Calculated properties

PBE+D3(BJ) run on rhombohedral Sc2Se2Te [#160], (0001) biaxial strain, ε = -1.5% (remark: without LO-TO splitting) finished: maximum zone-center phonon frequency (no LO-TO splitting) = 281 cm^-1
PBE+U run on monoclinic sodium gold oxide (NaAuO2) [#12] (remark: without LO-TO splitting) finished: maximum zone-center phonon frequency (no LO-TO splitting) = 544 cm^-1